DFT results

ferroelectric Pca2_1 Hf₀.₅Zr₀.₅O₂(001) film sandwiched between Mo(110) electrodes under short-circuit conditions, 8 cation planes thick, ordered alloy, bcc Mo strained to fit the film, abrupt single-domain model, polarization counted from cubic fluorite, with 1/6 O removed for each outermost cation at its top interface, polarized toward the top interface / TASK on r2SCAN+rVV10 geometries (remark: not checked against measurements) / out-of-plane electric field in the film (negative if it opposes the polarization) -0.8 MV/cm
short-circuited TiN(111)/Hf₀.₅Zr₀.₅O₂(001)/TiN(111) capacitor with a polar Pca2_1 film and Ti-terminated electrodes, 8 cation planes thick, ordered alloy, rock-salt TiN strained to fit the film, abrupt single-domain model, polarization counted from cubic fluorite, with 1 O added for each outermost cation at its top interface, polarized toward the top interface / PBEsol on r2SCAN+rVV10 geometries (remark: not checked against measurements; a band edge is near the Fermi level in r2SCAN+rVV10, so carriers may spill into the film) / out-of-plane electric field in the film (negative if it opposes the polarization) -2.7 MV/cm